## F-terminated α-cristobalite SiO2(101) (4.9 F nm⁻²), etch step (*O)2SiF2 + HF(g) + HF(g) → (*O)SiF3 + *OH + HF(g) (HF breaking the Si-O back bond, with a second HF as the proton's relay; once the site has reacted with 1 HF), 1.63 nm² supercell
rev-vdW-DF2//r2SCAN+rVV10 results
remark: not checked against measurements
co-adsorption energy of both molecules before reaction (negative if bound): -0.59 eV
reaction energy (from the separated reactants to the separated products): -0.18 eV
reaction energy (from the separated reactants to the separated products, at the best site found): -0.46 eV
reaction energy (from the separated reactants to the adsorbed products, before desorption): -0.42 eV